Simulation summary

Within DFT-HSE06, a (0001)-oriented TaSn2 surface (P6222) (7.4 Å thick) is found to have a calculated energy gap of 0.00 eV.